Q: What does r2SCAN meta-GGA give for Sr4Pb4S4TeSe3 (space group R3m)?
A: The CBM effective mass is 0.26 mₑ.

Task: estimate the r2SCAN meta-GGA result for Mg7PbS4Se2Te2 (space group I4mm).
Answer: CBM effective mass 0.37 mₑ

Q: What does DFT-LDA give for W3Mo2S7Se3 (space group Cm)?
A: The CBM effective mass is 0.60 mₑ.

Task: estimate the rVV10 result for ZnPS3 (space group P-1).
Answer: CBM effective mass 0.40 mₑ

Task: estimate the DFT (PBEsol) result for MgTa2O6 (space group C2/m) (remark: doubtful).
Answer: CBM effective mass 1.47 mₑ

Q: What does TM give for HgZn4SeTe4 (space group R3m) (remark: doubtful: the gap is so narrow that the bands may be inverted)?
A: The CBM effective mass is 0.05 mₑ.

Task: estimate the WC result for BaSrTiSnO6 (space group F-43m).
Answer: CBM effective mass 0.45 mₑ

Task: estimate the optB86b-vdW result for SrSiV2O8 (space group P-3) (remark: doubtful).
Answer: CBM effective mass 3.54 mₑ

Q: What does DFT (PBEsol) give for Al2PAs (space group Pca21)?
A: The CBM effective mass is 0.12 mₑ.

Q: What does DFT (PBEsol) give for CsRhSeS (space group R3m) (remark: doubtful)?
A: The CBM effective mass is 0.32 mₑ.

Q: What does WC give for Cs4MgP2 (space group R-3m)?
A: The CBM effective mass is 0.27 mₑ.

Task: estimate the r2SCAN+D3(BJ)-ATM result for Sn2WMo2S10 (space group Cm).
Answer: CBM effective mass 1.41 mₑ